At the DFT-HSE06 level, the (100) surface of Rb4OBr2 (space group I4/mmm) (8.1 Å film) shows a mean distance to the nearest neighbour of 2.931 Å, a distance between the film's outermost nuclei of 6.109 Å and a shortest distance between two atoms of 2.667 Å.
According to DFT-r2SCAN, a (001) slab of Mg2IrZn2 intermetallic (space group C2/c, #15) (13.2 Å thick layer) has a mean distance to the nearest neighbour of 2.597 Å, a distance between the film's outermost nuclei of 11.85 Å and a shortest distance between two atoms of 2.434 Å.
According to DFT-r2SCAN, a (010) slab of AgCu5 intermetallic (space group Amm2, #38) (5.3 Å thick layer) has a mean distance to the nearest neighbour of 2.439 Å, a distance between the film's outermost nuclei of 4.047 Å and a shortest distance between two atoms of 2.372 Å.
At the DFT-r2SCAN level, a (100) slab of Pt2Pd8Bi intermetallic (space group C2/m, #12) (13.8 Å thick layer) shows a mean distance to the nearest neighbour of 2.710 Å, a distance between the film's outermost nuclei of 12.82 Å and a shortest distance between two atoms of 2.615 Å.
At the DFT-r2SCAN level, the (100) surface of Mo4Cr3 (space group I4/mmm) (6.0 Å film) shows a mean distance to the nearest neighbour of 2.418 Å, a distance between the film's outermost nuclei of 4.437 Å and a shortest distance between two atoms of 2.337 Å.
According to DFT-PBEsol, a (10-10) film of LaPtPdIn (about 8 Å thick, with Ce for the outermost La) has a mean distance to the nearest neighbour of 2.731 Å, a height between the outermost atoms of 6.214 Å and a distance from a replaced site to the nearest atom of the rest of the film of 2.763 Å.
According to DFT-r2SCAN, HfNb2CN2(110) (space group I4mm, #107) (6.7 Å thick layer) has a mean distance to the nearest neighbour of 2.149 Å, a distance between the film's outermost nuclei of 4.764 Å and a shortest distance between two atoms of 2.054 Å.
At the DFT-r2SCAN level, a (110) slab of tin telluride (SnTe3) (space group P4/mmm, #123) (15.7 Å thick layer) shows a mean distance to the nearest neighbour of 3.078 Å, a distance between the film's outermost nuclei of 12.69 Å and a shortest distance between two atoms of 3.019 Å.
According to DFT-r2SCAN, a (001) slab of BaCuSn2 intermetallic (space group Cmcm, #63) (6.9 Å thick layer) has a mean distance to the nearest neighbour of 2.876 Å, a distance between the film's outermost nuclei of 5.054 Å and a shortest distance between two atoms of 2.630 Å.
According to DFT-PBEsol, a (10-10) film of Mn2Ge (about 14 Å thick, with Fe for the outermost Mn) has a mean distance to the nearest neighbour of 2.398 Å, a height between the outermost atoms of 13.22 Å and a distance from a replaced site to the nearest atom of the rest of the film of 2.310 Å.
At the DFT-PBEsol level, a (001) slab of CoCu2 intermetallic (space group I4/mmm, #139) (22.0 Å thick layer) shows a mean distance to the nearest neighbour of 2.452 Å, a distance between the film's outermost nuclei of 20.08 Å and a shortest distance between two atoms of 2.452 Å.
According to DFT-r2SCAN, a (110) slab of YScRuAg intermetallic (space group P4mm, #99) (4.7 Å thick layer) has a mean distance to the nearest neighbour of 2.662 Å, a distance between the film's outermost nuclei of 2.602 Å and a shortest distance between two atoms of 2.516 Å.
According to DFT-PBEsol, a (110) slab of NbRhCoGa intermetallic (space group F-43m, #216) (10.7 Å thick layer) has a mean distance to the nearest neighbour of 2.529 Å, a distance between the film's outermost nuclei of 8.747 Å and a shortest distance between two atoms of 2.395 Å.
At the DFT-r2SCAN level, the (0001) surface of AuAl (space group P63/mcm) (9.5 Å film) shows a mean distance to the nearest neighbour of 2.544 Å, a distance between the film's outermost nuclei of 7.143 Å and a shortest distance between two atoms of 2.532 Å.
At the DFT-PBEsol level, a (100) surface slab of iridium nickel boride (IrNi3B2) (approx. thickness: 11 Å, orientation: {111} (parent cubic basis), substitution: Pd for outermost Ir) shows a mean distance to the nearest neighbour of 2.064 Å, a height between the outermost atoms of 10.01 Å and a distance from a replaced site to the nearest atom of the rest of the film of 2.190 Å.
At the DFT-PBEsol level, a (11-20) surface slab of Y2CF2 (film thickness ~7 Å, plane indexed on the ordered lattice, Bi replacing the outermost Y atoms) shows a mean distance to the nearest neighbour of 2.145 Å, a height between the outermost atoms of 7.616 Å and a distance from a replaced site to the nearest atom of the rest of the film of 2.144 Å.
According to DFT-PBEsol, a (010) slab of manganese cobalt silicide (Mn2Co3Si) (space group Cmmm, #65) (11.9 Å thick layer) has a mean distance to the nearest neighbour of 2.360 Å, a distance between the film's outermost nuclei of 10.11 Å and a shortest distance between two atoms of 2.294 Å.
According to DFT-r2SCAN, the (001) surface of MgPd2Ag6 (space group C2/m) (6.0 Å film) has a mean distance to the nearest neighbour of 2.792 Å, a distance between the film's outermost nuclei of 4.097 Å and a shortest distance between two atoms of 2.715 Å.
At the DFT-PBEsol level, a (010) surface slab of Ti5TaCo6 intermetallic (approx. thickness: 12 Å, orientation: {110} (parent cubic basis), substitution: Pt for outermost Co) (remark: doubtful) shows a mean distance to the nearest neighbour of 2.555 Å, a height between the outermost atoms of 11.13 Å and a distance from a replaced site to the nearest atom of the rest of the film of 2.572 Å.
According to DFT-PBEsol, Cu2HgGeS2Te2(110) (space group Fmm2, #42) (5.8 Å thick layer) has a mean distance to the nearest neighbour of 2.311 Å, a distance between the film's outermost nuclei of 6.264 Å and a shortest distance between two atoms of 2.107 Å.
At the DFT-r2SCAN level, a (0001) slab of VRh3 intermetallic (space group P63/mmc, #194) (12.8 Å thick layer) shows a mean distance to the nearest neighbour of 2.558 Å, a distance between the film's outermost nuclei of 10.65 Å and a shortest distance between two atoms of 2.495 Å.
According to DFT-r2SCAN, the (100) surface of Pb4SnSSe4 (space group I4/m) (14.3 Å film) has a mean distance to the nearest neighbour of 2.852 Å, a distance between the film's outermost nuclei of 13.41 Å and a shortest distance between two atoms of 2.734 Å.
At the DFT-r2SCAN level, the (110) surface of V4CrMn3 (space group P4/mmm) (10.1 Å film) shows a mean distance to the nearest neighbour of 2.422 Å, a distance between the film's outermost nuclei of 8.134 Å and a shortest distance between two atoms of 2.350 Å.
According to DFT-r2SCAN, the (100) surface of BaCaCdAsBi (space group Cmc21) (6.8 Å film) has a mean distance to the nearest neighbour of 2.911 Å, a distance between the film's outermost nuclei of 5.648 Å and a shortest distance between two atoms of 2.606 Å.